At the HSE06@PBE level, GeSi3 (space group C2/m) (-0.75% [100] uniaxial strain) shows a calculated smallest direct gap of 1.458 eV.

According to HSEsol, PtS3SeSn (space group Ima2) has a calculated smallest direct gap of 1.397 eV.

At the HSE06@PBE level, Cd4Te5Zn (space group Imm2) shows a calculated smallest direct gap of 1.430 eV. Experimentally, Cd0.8Zn0.2Te (alloy, F-43m) has an optical gap of 1.57 eV (300 K, transmission cut-on energy, optical transmission).

At the r2SCAN+D3(BJ) level, InB6N7 (space group Fmm2) shows a calculated smallest direct gap of 3.879 eV.

At the HSE06 hybrid DFT level, sulfur (S) (space group P3121) shows a calculated smallest direct gap of 3.282 eV.

At the GGA-PBE level, paraelectric LiNbO3 (space group R-3c) shows a calculated smallest direct gap of 2.554 eV. In the lab, LiNbO3 (R3c) shows a smallest direct gap of 4.3 eV (single crystal, 298 K, direct transition).

At the GW (G0W0@PBE) level, lithium aluminum disulfide (LiAlS2) (space group R3m) shows a calculated smallest direct gap of 3.347 eV.

According to revPBE, B1 rubidium fluoride has a calculated smallest direct gap of 5.506 eV. Measurements on RbF (Fm-3m) find a band gap of 10.3 eV (NaCl structure).